We ran HSE06+D3(BJ) on an O vacancy near the interface of amorphous HfO2 on monolayer WS2 (3.2 Å from interface 1 in a-HfO2, coordinated by 3 Hf) (remark: one site in one model; one charge is only metastable; this method missed its lab check) and found that its transition level above valence band of monolayer WS2 (+1/0) is 2.64 eV, its transition level below conduction band of monolayer WS2 (+1/0) is -0.58 eV, its transition level above valence band of amorphous HfO2 (+1/0) is 3.92 eV and its transition level below conduction band of amorphous HfO2 (+1/0) is 1.63 eV.